Computed values

1. iron arsenide FeAs4 (C2/m), (001) surface, film 4.6 angstroms in thickness: optPBE-vdW electron work function 4.79 eV
2. Y6PdCu5 (Cmmm), (010) surface, 7.3 Å film: HSE06 electron work function 3.15 eV
3. hafnium palladium hydride Hf2PdH2 (I4/mmm), (101) surface, film 12.2 angstroms in thickness: rMS-RPBEl electron work function 3.46 eV
4. calcium manganese iodide Ca2MnI6, neutral iodine vacancy defect in a sheet, 36-atom simulation cell: LDA electron work function 3.67 eV
5. Ta2Ni2GeSi (Pmc21), (010) surface, 14.1 Å film: HSE06 electron work function 4.31 eV
6. titanium vanadium nitride Ti3V2N4 (C2/m), (001) surface, film 12.4 angstroms in thickness: LDA electron work function 3.61 eV
7. Ti-Mn-Fe compound Ti5Mn4Fe (P4/mmm), (101) surface, film 5.8 angstroms in thickness: r2SCAN (remark: doubtful) electron work function 3.61 eV
8. BaAuGe (P-6m2), (11-20) surface, 11.1 Å film: r2SCAN electron work function 3.23 eV
9. Au-Ag-Zn compound AuAg4Zn4 (I4/mmm), (110) surface, film 18.6 angstroms in thickness: AM05 electron work function 4.15 eV
10. niobium ruthenium boride Nb2Ru6B (Fm-3m), (111) surface, film 13.6 angstroms in thickness: PBEsol electron work function 5.14 eV
11. chromium nickel sulfide Cr5NiS8 (P-1), (010) surface, film 10.3 angstroms in thickness: PBEsol (remark: not the ground state; doubtful) electron work function 5.32 eV
12. Ca-Pd-In compound CaPd4In2, (100)-oriented film, approximately 8 Å thick, indexed in the unit cell of the ordered structure: HISS electron work function 4.28 eV
13. barium nickel germanide BaNiGe (Pnma), (100) surface, film 8.8 angstroms in thickness: optB88-vdW electron work function 3.17 eV
14. Au-Cu compound Au3Cu7 (C2/m), (100) surface, film 6.6 angstroms in thickness: r2SCAN+SOC (remark: doubtful) electron work function 4.68 eV
15. palladium gold tin antimonide PdAuSnSb, (11-20)-oriented film, approx. thickness 8 Å, In instead of the outermost Sn: optB88-vdW electron work function 4.68 eV
16. Ti2Hf3Se8Te2, 2D sheet: r2SCAN electron work function 5.24 eV
17. Rh-In compound Rh5In6 (Immm), (001) surface, film 13.6 angstroms in thickness: PBEsol electron work function 4.56 eV
18. vanadium palladium silver sulfide V2PdAgS4 (P-3m1), (11-20) surface, film 6.2 angstroms in thickness: r2SCAN+rVV10 electron work function 4.79 eV
19. Cu-Al compound CuAl4 (R-3m), (10-11) surface, film 12.1 angstroms in thickness: HSE06 electron work function 4.29 eV
20. Al2BAs3 (100) (I-4m2), film 5.6 angstroms in thickness: r2SCAN (remark: doubtful) electron work function 5.22 eV
21. V-Fe-Pt compound VFePt2 (Pmmn), (100) surface, film 8.6 angstroms in thickness: BEEF-vdW (remark: doubtful) electron work function 5.07 eV
22. W2SeTe3, sheet: r2SCAN (remark: doubtful) electron work function 4.46 eV
23. Rh-Al compound RhAl8 (I4/mmm), (100) surface, film 12.6 angstroms in thickness: r2SCAN+SOC electron work function 3.99 eV
24. Ba-Cu-Zn compound BaCuZn2 (R3m), (11-20) surface, film 8.6 angstroms in thickness: PBEsol electron work function 3.05 eV
25. V-Mo compound V4Mo5 (I4/mmm), (110) surface, film 19.4 angstroms in thickness: HSEsol electron work function 4.79 eV
26. barium zinc aluminum silicide BaZnAlSi2 (I-4m2), (100) surface, film 8.9 angstroms in thickness: MS0 electron work function 3.37 eV
27. Ca-Cu-Al compound CaCu2Al2 (P4/nmm), (100) surface, film 6.2 angstroms in thickness: PBEsol electron work function 3.70 eV
28. copper oxide Cu2O (P4_32_12), (101) surface, film 3.5 angstroms in thickness: HSE06 electron work function 5.25 eV [experiment: Cu2O (cuprite, Pn-3m): work function 5 eV (approximate)]
29. Mo4GaGeC2 (P-6m2), (11-20) surface, 6.2 Å film: HSE06 electron work function 4.06 eV
30. Hf3SnSe6Te2 (Cm), sheet, 2 layers: HSE06+D3(BJ) (remark: doubtful) electron work function 5.60 eV
31. Mg-Co-Sn compound Mg2CoSn (P6_3/mmc), (0001) surface, film 8.6 angstroms in thickness: PBEsol electron work function 3.06 eV
32. Ti-Ta-Al compound Ti4TaAl5 (P2/m), (110) surface, film 5.2 angstroms in thickness: HSE06 electron work function 3.70 eV